Simulation summary

orthorhombic yttrium rhodium germanide (Y3Rh4Ge4) in No. 71 by r2SCAN -> imaginary part of the dielectric constant due to interband transitions at 3 eV 9.1, imaginary part of the dielectric constant due to interband transitions at 5 eV 7.7